Calculated properties

HfSnSe2S (space group Pnma); HSE06+D3; net spin moment 0.00 μB/atom
YSiTe₃ (space group P2₁/c); r2SCAN+rVV10; volume 30.1 Å^3/atom